triclinic KCN (space group P1); an optimally tuned hybrid (PBE-based); calculated energy difference ΔE<sub>g</sub> between the smallest direct and fundamental band gaps using the optimally tuned (OT) hybrid: 0.08 eV; tuned amount of Fock exchange in the short range: 38.3 %; spatial spread of the Wannier orbital on which the hybrid functional is tuned: 4.41 Å²
hexagonal BaO (space group P6<sub>2</sub>22); an optimally tuned hybrid (PBE-based, with a spin-orbit correction); calculated energy difference ΔE<sub>g</sub> between the smallest direct and fundamental band gaps using the optimally tuned (OT) hybrid: 0.43 eV